DFT results

rev-vdW-DF2 run on one Ru-for-Al substitution 1.1 Å deep in Al3Ta(110) with Al termination finished: height of Ru above the clean surface's top atoms = -1.18 Å, displacement of Ru from the lattice site = 0.13 Å, distance from Ru to the nearest Al = 2.65 Å, distance from Ru to the nearest Ta = 2.81 Å, Bader charge of Ru = -1.89 e, largest displacement of a host atom = 0.15 Å
rev-vdW-DF2 run on Ru in place of one Rh atom in the top plane of the Rh(111) surface finished: height of Ru above the clean surface's top atoms = -0.06 Å, displacement of Ru from the lattice site = 0.06 Å, distance from Ru to the nearest Rh = 2.60 Å, Bader charge of Ru = 0.18 e, largest displacement of a host atom = 0.03 Å
rev-vdW-DF2 run on Ru in place of one Ir atom 0.6 Å below the Si-terminated IrSi(011) surface, axes b < a < c finished: height of Ru above the clean surface's top atoms = -0.53 Å, displacement of Ru from the lattice site = 0.09 Å, distance from Ru to the nearest Si = 2.36 Å, distance from Ru to the nearest Ir = 2.82 Å, Bader charge of Ru = -0.71 e, largest displacement of a host atom = 0.11 Å
rev-vdW-DF2 run on one Ru-for-Si substitution 0.4 Å deep in TaSi2(10-12) with Si termination finished: height of Ru above the clean surface's top atoms = -0.26 Å, displacement of Ru from the lattice site = 0.27 Å, distance from Ru to the nearest Si = 2.45 Å, distance from Ru to the nearest Ta = 2.57 Å, Bader charge of Ru = -0.74 e, largest displacement of a host atom = 0.48 Å
rev-vdW-DF2 run on Ru in place of one Al atom 4.9 Å below the Al/Sc-terminated Al3Sc(111) surface finished: height of Ru above the clean surface's top atoms = -4.93 Å, displacement of Ru from the lattice site = 0.02 Å, distance from Ru to the nearest Al = 2.77 Å, distance from Ru to the nearest Sc = 2.88 Å, Bader charge of Ru = -2.12 e, largest displacement of a host atom = 0.15 Å
rev-vdW-DF2 run on one Ru atom filling a single Co vacancy 0.1 Å beneath the Co/Si-terminated (100) facet of CoSi finished: height of Ru above the clean surface's top atoms = 0.15 Å, displacement of Ru from the lattice site = 0.21 Å, distance from Ru to the nearest Si = 2.38 Å, distance from Ru to the nearest Co = 2.76 Å, Bader charge of Ru = -0.84 e, largest displacement of a host atom = 0.08 Å
rev-vdW-DF2 run on single Ru-for-Ni substitution 3.8 Å under the terminating Si plane of NiSi2(111) finished: height of Ru above the clean surface's top atoms = -3.80 Å, displacement of Ru from the lattice site = 0.01 Å, distance from Ru to the nearest Si = 2.40 Å, Bader charge of Ru = -1.44 e, largest displacement of a host atom = 0.10 Å
rev-vdW-DF2 run on single ruthenium solute atom on a substitutional site 5.2 Å below the (111) surface of molybdenum finished: height of Ru above the clean surface's top atoms = -5.21 Å, displacement of Ru from the lattice site = 0.01 Å, distance from Ru to the nearest Mo = 2.63 Å, Bader charge of Ru = -0.77 e, largest displacement of a host atom = 0.04 Å